We ran HSE12 on ordered Hg0.25Cd0.75Te (space group Pmm2) and found that its computed band gap Eg is 1.34 eV. Measurements on Hg0.25Cd0.75Te (alloy, F-43m) find an optical gap of 1.15 eV (film, electrodeposited as x = 0.72, annealed at 300 C with Hg loss, optical absorption).

When half-Heusler ScPdSb (+0.5% biaxial strain in the (001) plane) is calculated with vdW-DF-C09, the computed lowest direct bandgap is 1.154 eV.